| Crystal | Symmetry | Method | Result |
|---|---|---|---|
| Co3Rh3V2 | Pmmm | DFT (r2SCAN) | shear modulus 108 GPa; Young's modulus 278 GPa; Poisson ratio 0.28; density 9.77 g/cm³; hydrostatic bulk modulus 213 GPa; universal anisotropy index 1.6 |
| Ca3Pd8Cu | R3m | DFT (r2SCAN) | colour CIELAB (L*) 80; colour CIELAB (a*) 2; colour CIELAB (b*) 6; colour CIELAB (C*) 6 |
| LiPdCl4 | P21/c | r²SCAN+rVV10 | energy of formation -1.14 eV per atom |
| TlPm(SeO3)2 | C2/c | DFT (r2SCAN) | energy of formation -1.68 eV per atom |
| As4Ca2HfY | P2/m | DFT (r2SCAN) | mean Bader basin volume (Ca) 14.0 Å³; mean Bader basin volume (Y) 15.3 Å³; mean Bader basin volume (Hf) 14.7 Å³; mean Bader basin volume (As) 33.9 Å³ |
| PtTi2Zn2 | I4/mmm | DFT (r2SCAN) | plasma frequency 4.75 eV; rms Fermi velocity 5.59 ×10⁵ m/s; resistivity times mean free path 12.5 ×10⁻¹⁶ Ω m²; lowest plasma frequency 4.70 eV; highest plasma frequency 4.86 eV; resistivity times mean free path along best axis 11.6 ×10⁻¹⁶ Ω m² |
| C30H24N4 | P-1 | r²SCAN + spin-orbit coupling | valence spin splitting 0.00 meV; valence spin splitting coefficient α 0.00 eV Å; conduction spin splitting 0.00 meV; conduction spin splitting coefficient α 0.00 eV Å |
| AsPoBr | P3m1 | r²SCAN+rVV10 | hole mass (in the ab plane) 0.33 m_e; hole mass (along c) 0.16 m_e |
| Ca2Ni7P3Sc | I-4m2 | DFT (r2SCAN) | interband ε2 (0.5 eV) 46; interband ε2 (0.75 eV) 55; interband ε2 (1 eV) 36; interband ε2 (1.25 eV) 29; interband ε2 (1.5 eV) 22; interband ε2 (2 eV) 14 |
| CaNiCrO(PO4)2 | Pnma | r²SCAN+U | net moment 0.00 μB per atom |
| C8H15NO2 | P-1 | r²SCAN+rVV10 | bulk over shear modulus 1.94; longitudinal sound speed 4.58 km/s; transverse sound speed 2.53 km/s; mean sound speed 2.82 km/s; Debye temperature 433 K; minimum lattice thermal conductivity 1.4 W/(m K) |
| Ge3Ir4La2Zn | P-4m2 | DFT (r2SCAN) | shear modulus 44.6 GPa; Young's modulus 122 GPa; Poisson ratio 0.37; density 11.9 g/cm³; hydrostatic bulk modulus 158 GPa; universal anisotropy index 0.32 |